DFT results

r2SCAN on r2SCAN+rVV10 geometries run on arsenic-doped 2H-WSe2 (P63/mmc) at a doping concentration of 2.0×10²¹ cm⁻³ (6.25% of Se sites), bulk layered crystal, periodic array of neutral dopants, at the undoped r2SCAN+rVV10 lattice, no spin-orbit coupling (remark: the same calculation in HSE06 missed its lab check) finished: calculated hole-induced band gap change in the pristine host (jellium model, equal carrier density) = 0.015 eV
r2SCAN run on SiGe (F-43m) with P on 6.25% of the Si sites (1.5×10²¹ cm⁻³), ordered alloy, periodic array of neutral dopants, at the undoped r2SCAN lattice, no spin-orbit coupling (remark: the same calculation in HSE06 missed its lab check) finished: calculated bandgap shift of the undoped host with the same number of added electrons and a uniform compensating background = -0.017 eV
TASK on r2SCAN geometries run on InAs (F-43m) with Mg on 6.25% of the In sites (1.1×10²¹ cm⁻³), periodic array of neutral dopants, at the undoped r2SCAN+rVV10 lattice, no spin-orbit coupling (remark: the same calculation in HSE06 missed its lab check) finished: calculated hole-induced band gap change in the pristine host (jellium model, equal carrier density) = 0.024 eV, shift of the absorption edge to higher energy in the dopant-free host with the same number of holes in jellium = 0.595 eV, hole optical mass in the jellium-doped pure host at equal carrier density = 0.490 m0, unscreened ħω_p (undoped host, same hole concentration in jellium) = 1.77 eV
r2SCAN run on heavily doped Si (Fd-3m) with Bi substituting for 1.85% of the host atoms (9.2×10²⁰ cm⁻³), periodic array of neutral dopants, at the undoped r2SCAN lattice, no spin-orbit coupling (remark: the same calculation in HSE06 missed its lab check) finished: calculated bandgap shift of the undoped host with the same number of added electrons and a uniform compensating background = -0.010 eV, electron optical effective mass (undoped host, same electron concentration, jellium background) = 0.363 m0, bare plasma energy of the jellium-doped host at the same electron density = 1.87 eV
TASK on r2SCAN geometries run on InGaZnO4 (R3m) with Ta on 6.25% of the In sites (7.7×10²⁰ cm⁻³), crystal with Ga and Zn in separate layers, periodic array of neutral dopants, at the undoped r2SCAN lattice, no spin-orbit coupling (remark: the same calculation in HSE06 missed its lab check) finished: calculated bandgap shift of the undoped host with the same number of added electrons and a uniform compensating background = -0.039 eV, absorption-edge blueshift for the pristine host with as many added electrons and a uniform compensating background = 1.337 eV, electron optical effective mass (undoped host, same electron concentration, jellium background) = 0.503 m0, bare plasma energy of the jellium-doped host at the same electron density = 2.05 eV
TASK on r2SCAN geometries run on R3m-phase InGaZnO4 doped on the Ga site at W/(W + Ga) = 11.1 at.% (1.4×10²¹ W atoms/cm³), crystal with Ga and Zn in separate layers, periodic array of neutral dopants, at the undoped r2SCAN lattice, site symmetry m, no spin-orbit coupling (remark: the same calculation in HSE06 missed its lab check; another form is close in energy, and other methods may prefer it) finished: calculated bandgap shift of the undoped host with the same number of added electrons and a uniform compensating background = -0.034 eV, absorption-edge blueshift for the pristine host with as many added electrons and a uniform compensating background = 1.244 eV, electron optical effective mass (undoped host, same electron concentration, jellium background) = 0.473 m0, bare plasma energy of the jellium-doped host at the same electron density = 1.99 eV
r2SCAN run on InGaZnO4 (R3m) with H on 2.78% of the O sites (1.4×10²¹ cm⁻³), crystal with Ga and Zn in separate layers, periodic array of neutral dopants, site beside 1 Ga and 3 Zn, at the undoped r2SCAN lattice, site symmetry m, no spin-orbit coupling (remark: the same calculation in HSE06 missed its lab check) finished: calculated bandgap shift of the undoped host with the same number of added electrons and a uniform compensating background = -0.002 eV, absorption-edge blueshift for the pristine host with as many added electrons and a uniform compensating background = 1.355 eV, electron optical effective mass (undoped host, same electron concentration, jellium background) = 0.465 m0, bare plasma energy of the jellium-doped host at the same electron density = 2.01 eV
r2SCAN run on β-Ga2O3 (C2/m) with Sn on 4.17% of the Ga sites (1.6×10²¹ cm⁻³), periodic array of neutral dopants, site beside 6 O, at the undoped r2SCAN lattice, site symmetry m, no spin-orbit coupling (remark: the same calculation in HSE06 missed its lab check) finished: calculated bandgap shift of the undoped host with the same number of added electrons and a uniform compensating background = -0.020 eV, absorption-edge blueshift for the pristine host with as many added electrons and a uniform compensating background = 1.356 eV, electron optical effective mass (undoped host, same electron concentration, jellium background) = 0.483 m0, bare plasma energy of the jellium-doped host at the same electron density = 2.13 eV
LAK on r2SCAN geometries run on C-substituted InAs (F-43m, 3.7% C occupancy on the As site, 6.6×10²⁰ cm⁻³), periodic array of neutral dopants, at the undoped r2SCAN+rVV10 lattice, no spin-orbit coupling (remark: the same calculation in HSE06 missed its lab check) finished: calculated hole-induced band gap change in the pristine host (jellium model, equal carrier density) = 0.006 eV, shift of the absorption edge to higher energy in the dopant-free host with the same number of holes in jellium = 0.387 eV, hole optical mass in the jellium-doped pure host at equal carrier density = 0.497 m0, unscreened ħω_p (undoped host, same hole concentration in jellium) = 1.35 eV
r2SCAN run on GaAs (F-43m) with Zn on 3.12% of the Ga sites (6.9×10²⁰ cm⁻³), periodic array of neutral dopants, at the undoped r2SCAN lattice, no spin-orbit coupling (remark: the same calculation in HSE06 missed its lab check) finished: calculated hole-induced band gap change in the pristine host (jellium model, equal carrier density) = 0.006 eV, shift of the absorption edge to higher energy in the dopant-free host with the same number of holes in jellium = 0.422 eV, hole optical mass in the jellium-doped pure host at equal carrier density = 0.411 m0, unscreened ħω_p (undoped host, same hole concentration in jellium) = 1.52 eV
TASK on r2SCAN geometries run on R3m-phase InGaZnO4 doped on the Ga site at Si/(Si + Ga) = 11.1 at.% (1.4×10²¹ Si atoms/cm³), crystal with Ga and Zn in separate layers, periodic array of neutral dopants, at the undoped r2SCAN lattice, no spin-orbit coupling (remark: the same calculation in HSE06 missed its lab check) finished: calculated bandgap shift of the undoped host with the same number of added electrons and a uniform compensating background = -0.034 eV, absorption-edge blueshift for the pristine host with as many added electrons and a uniform compensating background = 1.243 eV, electron optical effective mass (undoped host, same electron concentration, jellium background) = 0.473 m0, bare plasma energy of the jellium-doped host at the same electron density = 1.99 eV
HSE06 on r2SCAN+rVV10 geometries run on niobium-doped 2H-MoSe2 (P63/mmc) at a doping concentration of 2.0×10²¹ cm⁻³ (12.5% of Mo sites), bulk layered crystal, periodic array of neutral dopants, at the undoped r2SCAN+rVV10 lattice, no spin-orbit coupling (remark: this method missed its lab check) finished: calculated hole-induced band gap change in the pristine host (jellium model, equal carrier density) = -0.051 eV
TASK on r2SCAN geometries run on heavily doped Si (Fd-3m) with B substituting for 1.56% of the host atoms (7.7×10²⁰ cm⁻³), periodic array of neutral dopants, at the undoped r2SCAN lattice, no spin-orbit coupling (remark: the same calculation in HSE06 missed its lab check) finished: calculated hole-induced band gap change in the pristine host (jellium model, equal carrier density) = 0.017 eV, hole optical mass in the jellium-doped pure host at equal carrier density = 0.333 m0, unscreened ħω_p (undoped host, same hole concentration in jellium) = 1.79 eV
TASK on r2SCAN geometries run on rhombohedral (R3m) InGaZnO4 in which 4% of the In is replaced by Sn ([Sn] = 4.9×10²⁰ cm⁻³), crystal with Ga and Zn in separate layers, periodic array of neutral dopants, at the undoped r2SCAN lattice, no spin-orbit coupling (remark: the same calculation in HSE06 missed its lab check) finished: calculated bandgap shift of the undoped host with the same number of added electrons and a uniform compensating background = -0.011 eV, absorption-edge blueshift for the pristine host with as many added electrons and a uniform compensating background = 0.714 eV, electron optical effective mass (undoped host, same electron concentration, jellium background) = 0.367 m0, bare plasma energy of the jellium-doped host at the same electron density = 1.36 eV
r2SCAN run on 4H-SiC (space group P6₃mc) with 0.781% of the Si atoms replaced by Al (3.8×10²⁰ cm⁻³), periodic array of neutral dopants, site beside 4 C (hexagonal), at the undoped r2SCAN lattice, site symmetry 3m, no spin-orbit coupling (remark: the same calculation in HSE06 missed its lab check; another form is close in energy, and other methods may prefer it) finished: calculated hole-induced band gap change in the pristine host (jellium model, equal carrier density) = 0.010 eV, hole optical mass in the jellium-doped pure host at equal carrier density = 1.19 m0, unscreened ħω_p (undoped host, same hole concentration in jellium) = 0.662 eV
TASK on r2SCAN+rVV10 geometries run on 2H-stacked WSe2 (P63/mmc) in which tantalum substitutes for 3.12% of the tungsten atoms (impurity density 5.0×10²⁰ cm⁻³), bulk layered crystal, periodic array of neutral dopants, at the undoped r2SCAN+rVV10 lattice, no spin-orbit coupling (remark: the same calculation in HSE06 missed its lab check) finished: calculated hole-induced band gap change in the pristine host (jellium model, equal carrier density) = 0.003 eV
r2SCAN run on heavily doped Ge (Fd-3m) with Ga substituting for 1.56% of the host atoms (6.8×10²⁰ cm⁻³), periodic array of neutral dopants, at the undoped r2SCAN lattice, no spin-orbit coupling, conduction band edge taken at L (remark: the same calculation in HSE06 missed its lab check; the band edge that is followed isn't the host's outermost in this method) finished: calculated hole-induced band gap change in the pristine host (jellium model, equal carrier density) = 0.008 eV
r2SCAN run on SiGe (F-43m) with Bi on 3.12% of the Si sites (7.3×10²⁰ cm⁻³), ordered alloy, periodic array of neutral dopants, at the undoped r2SCAN lattice, no spin-orbit coupling (remark: the same calculation in HSE06 missed its lab check) finished: calculated bandgap shift of the undoped host with the same number of added electrons and a uniform compensating background = -0.008 eV, electron optical effective mass (undoped host, same electron concentration, jellium background) = 0.369 m0, bare plasma energy of the jellium-doped host at the same electron density = 1.65 eV
LAK on r2SCAN geometries run on β-Ga2O3 (C2/m) with Cl on 1.67% of the O sites (9.5×10²⁰ cm⁻³), periodic array of neutral dopants, site beside 3 Ga (1 of them tetrahedral), at the undoped r2SCAN lattice, no spin-orbit coupling (remark: the same calculation in HSE06 missed its lab check) finished: calculated bandgap shift of the undoped host with the same number of added electrons and a uniform compensating background = -0.005 eV, absorption-edge blueshift for the pristine host with as many added electrons and a uniform compensating background = 1.024 eV, electron optical effective mass (undoped host, same electron concentration, jellium background) = 0.427 m0, bare plasma energy of the jellium-doped host at the same electron density = 1.75 eV
TASK on r2SCAN geometries run on R3m-phase InGaZnO4 doped on the Zn site at Ge/(Ge + Zn) = 11.1 at.% (1.4×10²¹ Ge atoms/cm³), crystal with Ga and Zn in separate layers, periodic array of neutral dopants, at the undoped r2SCAN lattice, no spin-orbit coupling (remark: the same calculation in HSE06 missed its lab check) finished: calculated bandgap shift of the undoped host with the same number of added electrons and a uniform compensating background = -0.064 eV, absorption-edge blueshift for the pristine host with as many added electrons and a uniform compensating background = 1.755 eV, electron optical effective mass (undoped host, same electron concentration, jellium background) = 0.624 m0, bare plasma energy of the jellium-doped host at the same electron density = 2.45 eV
TASK on r2SCAN geometries run on InAs (F-43m) with a substitutional zinc concentration of 1.1×10²¹ cm⁻³ (6.25% of the indium sublattice), periodic array of neutral dopants, at the undoped r2SCAN+rVV10 lattice, no spin-orbit coupling (remark: the same calculation in HSE06 missed its lab check) finished: calculated hole-induced band gap change in the pristine host (jellium model, equal carrier density) = 0.024 eV, shift of the absorption edge to higher energy in the dopant-free host with the same number of holes in jellium = 0.596 eV, hole optical mass in the jellium-doped pure host at equal carrier density = 0.490 m0, unscreened ħω_p (undoped host, same hole concentration in jellium) = 1.77 eV
TASK on r2SCAN geometries run on GaAs (F-43m) with a substitutional cadmium concentration of 1.4×10²¹ cm⁻³ (6.25% of the gallium sublattice), periodic array of neutral dopants, at the undoped r2SCAN lattice, no spin-orbit coupling (remark: the same calculation in HSE06 missed its lab check) finished: calculated hole-induced band gap change in the pristine host (jellium model, equal carrier density) = 0.013 eV, shift of the absorption edge to higher energy in the dopant-free host with the same number of holes in jellium = 0.648 eV, hole optical mass in the jellium-doped pure host at equal carrier density = 0.429 m0, unscreened ħω_p (undoped host, same hole concentration in jellium) = 2.10 eV
TASK on r2SCAN geometries run on F-doped β-Ga2O3 (C2/m, 1.67% of O sites substituted, 9.5×10²⁰ cm⁻³), periodic array of neutral dopants, site beside 3 Ga (1 of them tetrahedral), at the undoped r2SCAN lattice, site symmetry m, no spin-orbit coupling (remark: the same calculation in HSE06 missed its lab check; another form is close in energy, and other methods may prefer it) finished: calculated bandgap shift of the undoped host with the same number of added electrons and a uniform compensating background = -0.034 eV, absorption-edge blueshift for the pristine host with as many added electrons and a uniform compensating background = 0.953 eV, electron optical effective mass (undoped host, same electron concentration, jellium background) = 0.437 m0, bare plasma energy of the jellium-doped host at the same electron density = 1.73 eV
r2SCAN run on heavily doped Si (Fd-3m) with Sb substituting for 0.463% of the host atoms (2.3×10²⁰ cm⁻³), periodic array of neutral dopants, at the undoped r2SCAN lattice, no spin-orbit coupling (remark: the same calculation in HSE06 missed its lab check) finished: calculated bandgap shift of the undoped host with the same number of added electrons and a uniform compensating background = -0.002 eV, electron optical effective mass (undoped host, same electron concentration, jellium background) = 0.308 m0, bare plasma energy of the jellium-doped host at the same electron density = 1.01 eV